transition-state theory on r2SCAN+rVV10 gives tricarbonyl(1,3-cyclohexadiene)ruthenium adsorbed on a full inhibitor layer of trimethoxy(propyl)silane (bound by Si(nPr)(OMe)3 + H* → SiC5H13O2* + CH4O; 2.8 per nm²) on a-SiO$_{2}$ slab with 4.1 surface OH per nm² (1.45 nm² surface unit cell) (remark: not checked against measurements; one patch of a glass that a learned potential made; the slab has a lower form; with estimated vibrations) a log10 of the rate constant of molecular desorption in s⁻¹ (150 °C) of 12.2.
transition-state theory on r2SCAN+rVV10 predicts that the etch step *MoCl3 + *Cl → MoCl4(g) (the Mo is an adatom, and takes Cl from the terrace) on Mo(110) with its terrace covered by 3.6 Cl per nm² (surface unit cell of 1.12 nm²) (remark: not checked against measurements; the products lie above the transition state) has a log10 of the rate constant of crossing the barrier in s⁻¹ (25 °C) of 2.4, a log10 of the rate constant of crossing the barrier in s⁻¹ (250 °C) of 7.1 and a log10 of the rate constant of crossing the barrier in s⁻¹ (600 °C) of 9.6.